Calculated properties

Formula  Symmetry  Theory  Result
C14 YMg2  P63/mmc, No. 194  r²SCAN  bulk modulus K 45 GPa
La7InAl7AsO24  P1, No. 1  r²SCANh  calculated band gap 5.32 eV